Pmmn Cu₃Al(100)/P3̄m1 magnesium bromide (0001) stack by r2SCAN+rVV10 with HSE06 band edges (remark: this method failed a lab check: a barrier's change between two metals on one substrate) => Schottky barrier Φn 2.12 eV, Schottky barrier Φp 3.34 eV
cadmium selenide (101̄0) with an IrGe overlayer by r2SCAN with HSE06 band edges (remark: this method failed a lab check: a barrier's change between two contacts on one III–V crystal; this method failed a lab check: a barrier's change between two nitrides or other such compounds on Si or Ge) => Schottky barrier Φn 0.157 eV, Schottky barrier Φp 1.26 eV
R3̄m antimony(0001)/F4̄3m zinc sulfide (110) stack by r2SCAN+rVV10 with HSE06 band edges (remark: this method failed a lab check: a barrier's change between two metals on one substrate) => Schottky barrier Φn 1.47 eV, Schottky barrier Φp 1.93 eV
Pnma ZrPtGe(100)/Pnma calcium titanate (010) stack by r2SCAN+rVV10 with HSE06 band edges (remark: this method failed a lab check: a barrier's change between two metals on one substrate) => Schottky barrier Φn 0.272 eV, Schottky barrier Φp 3.65 eV
CuZn(110) in contact with corundum-structured alumina(011̄2) by r2SCAN+rVV10 with HSE06 band edges => Schottky barrier Φn 4.02 eV
Cmcm Zr₃AlN(001)/P6₃mc gallium nitride (112̄0) stack by r2SCAN+rVV10 with HSE06 band edges (remark: this method failed a lab check: a barrier's change between two metals on one substrate) => Schottky barrier Φn 0.640 eV, Schottky barrier Φp 2.56 eV
Im3̄m tantalum(111)/P6̄m2 indium monoselenide (0001) stack by r2SCAN+rVV10 with HSE06 band edges (remark: this method failed a lab check: a barrier's change between two metals on one substrate) => Schottky barrier Φn 0.663 eV, Schottky barrier Φp 0.439 eV
4H-SiC–a-Y₀.₆Si₀.₄O₁.₂₄N₀.₃₁ interface by r2SCAN with hybrid band edges (remark: a learned potential made the glass; this method failed a lab check: barrier for electrons) => electron barrier from 4H-SiC into Y₀.₆Si₀.₄O₁.₂₄N₀.₃₁ 1.00 eV
P6/mmm BaAg₅(0001)/Fm3̄m strontium chloride (111) stack by r2SCAN+rVV10 with HSE06 band edges (remark: this method failed a lab check: a barrier's change between two metals on one substrate) => Schottky barrier Φn 2.29 eV, Schottky barrier Φp 4.35 eV
Ta on Cd2SeTe(110) by r2SCAN with HSE06 band edges (remark: this method failed a lab check: a barrier's change between two contacts on one III–V crystal; this method failed a lab check: a barrier's change between two nitrides or other such compounds on Si or Ge) => Schottky barrier Φn -0.356 eV, Schottky barrier Φp 1.45 eV
Fm3̄m cobalt(110)/R3̄m copper aluminum oxide (011̄2) stack by r2SCAN+rVV10 with HSE06 band edges (remark: this method failed a lab check: a barrier's change between two metals on one substrate) => Schottky barrier Φn 1.64 eV, Schottky barrier Φp 1.85 eV
P4/mbm Nb₃Si₂(100)/Fm3̄m strontium sulfide (100) stack by r2SCAN+rVV10 with HSE06 band edges (remark: this method failed a lab check: a barrier's change between two metals on one substrate) => Schottky barrier Φn 0.204 eV, Schottky barrier Φp 3.21 eV
amorphous Ta0.7P0.3O2.5 on GaN by r2SCAN with hybrid band edges (remark: a learned potential made the glass; this method failed a lab check: barrier for electrons) => electron barrier from GaN into Ta₀.₇P₀.₃O₂.₅ 1.61 eV
Pnnm nickel diantimonide (110)/Pnma molybdenum trioxide (100) stack by r2SCAN+rVV10 with HSE06 band edges (remark: this method failed a lab check: a barrier's change between two metals on one substrate) => Schottky barrier Φn 0.252 eV, Schottky barrier Φp 2.95 eV
Fm-3m Pt(111) on Fm-3m Li2O(111) by r2SCAN+rVV10 with HSE06 band edges (remark: this method failed a lab check: a barrier's change between two metals on one substrate) => Schottky barrier Φn 5.37 eV, Schottky barrier Φp 1.29 eV
copper(001) in contact with Ca-terminated calcium stannate (010) by r2SCAN+rVV10 with HSE06 band edges => Schottky barrier Φn 0.534 eV
Im3̄m lithium(110)/R3̄m boron(101̄1) stack by r2SCAN+rVV10 with HSE06 band edges (remark: this method failed a lab check: a barrier's change between two metals on one substrate) => Schottky barrier Φn 1.25 eV, Schottky barrier Φp 0.798 eV
lead(111) in contact with Ca-terminated calcium stannate (010) by r2SCAN+rVV10 with HSE06 band edges => Schottky barrier Φn 0.805 eV
boron phosphide (001) with a calcium overlayer by r2SCAN with HSE06 band edges (remark: this method failed a lab check: a barrier's change between two contacts on one III–V crystal; this method failed a lab check: a barrier's change between two nitrides or other such compounds on Si or Ge) => Schottky barrier Φn 0.641 eV, Schottky barrier Φp 1.31 eV
P6₃/mmc titanium(101̄1)/I4̄2d silver indium sulfide (103) stack by r2SCAN+rVV10 with HSE06 band edges (remark: this method failed a lab check: a barrier's change between two metals on one substrate) => Schottky barrier Φn 0.0186 eV, Schottky barrier Φp 1.44 eV
P6̄m2 niobium nitride (101̄2)/Fm3̄m calcium oxide (100) stack by r2SCAN+rVV10 with HSE06 band edges (remark: this method failed a lab check: a barrier's change between two metals on one substrate) => Schottky barrier Φn 2.06 eV, Schottky barrier Φp 3.25 eV
Im-3m Mo(111) on R-3m CdCl2(0001) by r2SCAN+rVV10 with HSE06 band edges (remark: this method failed a lab check: a barrier's change between two metals on one substrate) => Schottky barrier Φn 0.0910 eV, Schottky barrier Φp 4.77 eV
P3̄m1 silver subfluoride (101̄0)/P4̄3m copper tantalum sulfide (110) stack by r2SCAN+rVV10 with HSE06 band edges (remark: this method failed a lab check: a barrier's change between two metals on one substrate) => Schottky barrier Φn 1.27 eV, Schottky barrier Φp 1.58 eV
chromium(110)/1L molybdenum ditelluride junction by r2SCAN+rVV10 with HSE06 band edges (remark: this method failed a lab check: a barrier's change between two contacts, against spectra) => Schottky barrier Φn 0.718 eV, Schottky barrier Φp 0.658 eV
R-3m PtCoO2(11-20) on P63/mmc WSe2(0001), fit 2 by r2SCAN+rVV10 with HSE06 band edges (remark: this method failed a lab check: a barrier's change between two metals on one substrate) => Schottky barrier Φn 0.744 eV, Schottky barrier Φp 0.672 eV
Fm-3m Ag(111) on I41/amd YPO4(110) by r2SCAN+rVV10 with HSE06 band edges (remark: this method failed a lab check: a barrier's change between two metals on one substrate) => Schottky barrier Φn 3.27 eV, Schottky barrier Φp 4.60 eV
gold(111)/1L tin selenide junction by r2SCAN+rVV10 with HSE06 band edges (remark: this method failed a lab check: a barrier's change between two contacts, against spectra) => Schottky barrier Φn 1.06 eV, Schottky barrier Φp 0.482 eV
Cmcm YGe₃(001)/P3̄m1 CaMg₂Sb₂(0001) stack by r2SCAN+rVV10 with HSE06 band edges (remark: this method failed a lab check: a barrier's change between two metals on one substrate) => Schottky barrier Φn 1.04 eV, Schottky barrier Φp 0.136 eV
P6₃/mmc cadmium(0001)/Fd3̄m carbon(111) stack by r2SCAN+rVV10 with HSE06 band edges (remark: this method failed a lab check: a barrier's change between two metals on one substrate) => Schottky barrier Φn 4.03 eV, Schottky barrier Φp 1.28 eV
niobium disulfide/1L zirconium nitride chloride junction by r2SCAN+rVV10 with HSE06 band edges (remark: this method failed a lab check: a barrier's change between two contacts, against spectra) => Schottky barrier Φn 1.64 eV, Schottky barrier Φp 1.24 eV
gallium phosphide (100) with a gold overlayer by r2SCAN with HSE06 band edges (remark: this method failed a lab check: a barrier's change between two contacts on one III–V crystal; this method failed a lab check: a barrier's change between two nitrides or other such compounds on Si or Ge) => Schottky barrier Φn 1.35 eV, Schottky barrier Φp 0.882 eV [experiment: Au on GaP: Schottky barrier for electrons = 1.3 eV (300 K), Schottky barrier for holes = 0.75 eV (298 K, capacitance intercept)]
Pbcn W2C(101) on F-43m ScPdSb(110) by r2SCAN+rVV10 with HSE06 band edges (remark: this method failed a lab check: a barrier's change between two metals on one substrate) => Schottky barrier Φn 0.471 eV, Schottky barrier Φp -0.0714 eV